Within r2SCAN, Ru15Ti16Sb in Fm-3m is found to have a B_0 of 221 GPa.